V_O defect in the interface region of a-Al2O3 on a-InGa3Zn2O8, 3.1 Å from interface 2 in a-Al2O3, coordinated by 3 Al | TASK (remark: one site in one model; one charge is only metastable; the same calculation in HSE06 missed its lab check) | defect level (+1/0) above E_V of a-InGa3Zn2O8: 3.02 eV
extra H atom at an interstitial site near the amorphous HfO2/amorphous InGa3Zn2O8 interface, 4.9 Å from interface 1 in a-InGa3Zn2O8, bonded to 1 O for q = +1 and to 1 Ga + 1 Zn for q = -1 | DFT-HSE06 (remark: one site in one model; one charge is only metastable; a charge may be bound only by the small cell; its depth differs with its charge; this method missed its lab check) | defect level (+1/0) above E_V of a-InGa3Zn2O8: 6.06 eV | depth of the (+1/0) defect level below the conduction band edge of amorphous InGa3Zn2O8: -3.20 eV | defect level (+1/0) above E_V of a-HfO2: 5.65 eV | depth of the (+1/0) defect level below the conduction band edge of amorphous HfO2: -0.10 eV